First-principles data

underdense amorphous InGaZnO4 of density 5.24 g/cm³, O atom (of a hydroxyl; neighbours Ga at 1.85 Å (which has 4 O), In at 2.15 Å (3 O); H at 0.998 Å; 1.0 Å from the defect) at interstitial H (charge -1; as a hydroxyl; nearest metals Ga at 2.5 Å, Zn at 2.5 Å, In at 2.7 Å, Zn at 3.0 Å and In at 3.1 Å) by HSE06 on r2SCAN geometries (remark: such values missed their lab check; a learned potential made the glass; it may ionize in a larger cell; metals trap two of the electrons, and in HSE06 such forms are almost never as stable as charge +1; includes a lasting rearrangement of the glass) → ¹⁷O QCC (C_Q) 7.07 MHz, asymmetry parameter η of the electric field gradient tensor 0.53
amorphous multicomponent oxide with In, Ga and Zn cations in a mole ratio of 2:1:1, O atom (bonded to 1 In, 1 Ga and 1 Zn at 1.84 to 2.06 Å), quenched structure 7, no defects by LAK on r2SCAN geometries (remark: such values missed their lab check; a learned potential made the glass) → ¹⁷O QCC (C_Q) 5.61 MHz
amorphous In-Ga-Zn oxide (In:Ga:Zn = 1:1:4), O atom (bonded to 2 In and 2 Zn; 2.60 Å from the defect) at an O vacancy holding one H (charge +1; as H on metal; the missing O was bonded to 1 In, 1 Ga and 1 Zn; nearest metals In at 1.8 Å, Zn at 2.5 Å, Ga at 2.6 Å, In at 3.2 Å and Zn at 3.4 Å) by HSE06 on r2SCAN geometries (remark: such values missed their lab check; a learned potential made the glass) → ¹⁷O QCC (C_Q) 3.30 MHz
am-Ga2O3, O atom (bonded to 3 Ga; 3.84 Å from the defect) at interstitial H (charge -1; as a hydroxyl; nearest metals Ga at 2.4 Å, Ga at 2.4 Å, Ga at 2.8 Å, Ga at 3.2 Å and Ga at 3.4 Å) by DFT (r2SCAN) (remark: such values missed their lab check; a learned potential made the glass; metals trap two of the electrons, and in HSE06 such forms are almost never as stable as charge +1; includes a lasting rearrangement of the glass) → ¹⁷O QCC (C_Q) 4.76 MHz, asymmetry parameter η of the electric field gradient tensor 0.41
amorphous GaZnO_x (Ga/Zn = 1/5), O atom (bonded to 3 Zn; 3.25 Å from the defect) at an O vacancy holding two H (charge 0; as two H on metals; the missing O was bonded to 4 Zn; nearest metals Zn at 1.7 Å, Zn at 1.8 Å, Zn at 2.8 Å, Zn at 2.9 Å and Zn at 3.7 Å) by LAK on r2SCAN geometries (remark: such values missed their lab check; a learned potential made the glass) → ¹⁷O QCC (C_Q) 4.22 MHz
amorphous multicomponent oxide with In, Ga and Zn cations in a mole ratio of 5:1:3, O atom (bonded to 1 In and 3 Zn; 3.79 Å from the defect) at interstitial H (charge -1; as a hydroxyl; nearest metals Zn at 2.4 Å, In at 2.6 Å, Zn at 2.6 Å, In at 2.7 Å and Zn at 2.9 Å) by LAK on r2SCAN geometries (remark: such values missed their lab check; a learned potential made the glass; it may ionize in a larger cell; metals trap two of the electrons, and in HSE06 such forms are almost never as stable as charge +1; includes a lasting rearrangement of the glass) → ¹⁷O QCC (C_Q) 2.70 MHz
amorphous multicomponent oxide with In, Ga and Zn cations in a mole ratio of 10:1:1, O atom (of a hydroxyl; neighbours In at 2.24 Å (which has 6 O), In at 2.40 Å (6 O), In at 2.44 Å (6 O); H at 0.967 Å; 0.97 Å from the defect) at an O vacancy holding two H (charge +2; as one H on metal and a hydroxyl; the missing O was bonded to 4 In; nearest metals In at 2.1 Å, In at 2.2 Å, In at 2.3 Å, In at 2.3 Å and In at 3.4 Å) by DFT (r2SCAN) (remark: such values missed their lab check; a learned potential made the glass) → ¹⁷O QCC (C_Q) -6.50 MHz, asymmetry parameter η of the electric field gradient tensor 0.79
amorphous InGaO_x (In/Ga = 1/5), O atom (bonded to 3 Ga at 1.81 to 2.04 Å), quenched structure 2, no defects by LAK on r2SCAN geometries (remark: such values missed their lab check; a learned potential made the glass) → ¹⁷O QCC (C_Q) 4.47 MHz
am-In2O3, O atom (bonded to 4 In; 2.61 Å from the defect) at interstitial H (charge -1; as H on metal; nearest metals In at 1.8 Å, In at 2.0 Å, In at 2.2 Å, In at 3.0 Å and In at 3.4 Å) by HSE06 on r2SCAN geometries (remark: such values missed their lab check; a learned potential made the glass; usually not the lowest form at this charge; includes a lasting rearrangement of the glass) → ¹⁷O QCC (C_Q) 3.22 MHz
amorphous In-Ga-Zn oxide (In:Ga:Zn = 1:3:2), O atom (bonded to 1 In, 2 Ga and 1 Zn; 2.83 Å from the defect) at an O vacancy holding one H (charge -1; as H on metal; the missing O was bonded to 3 Ga and 1 Zn; nearest metals Ga at 2.0 Å, Ga at 2.2 Å, Ga at 2.4 Å, Zn at 2.4 Å and Ga at 3.0 Å) by HSE06 on r2SCAN geometries (remark: such values missed their lab check; a learned potential made the glass; it may ionize in a larger cell; metals trap two of the electrons, and in HSE06 such forms are almost never as stable as charge +1; includes a lasting rearrangement of the glass) → ¹⁷O QCC (C_Q) 1.65 MHz
amorphous multicomponent oxide with In, Ga and Zn cations in a mole ratio of 3:1:2, O atom (bonded to 2 In and 1 Zn at 1.92 to 2.11 Å), quenched structure 6, no defects by DFT (r2SCAN) (remark: such values missed their lab check; a learned potential made the glass) → ¹⁷O QCC (C_Q) 5.27 MHz, asymmetry parameter η of the electric field gradient tensor 0.65
amorphous In-Zn oxide (In:Zn = 1:1), O atom (bonded to 2 In and 2 Zn; 2.90 Å from the defect) at an O vacancy (charge 0; the missing O was bonded to 3 In; nearest metals In at 1.8 Å, In at 1.9 Å, In at 2.7 Å, Zn at 3.0 Å and Zn at 3.3 Å) by DFT (r2SCAN) (remark: such values missed their lab check; a learned potential made the glass) → ¹⁷O QCC (C_Q) 2.30 MHz, asymmetry parameter η of the electric field gradient tensor 0.29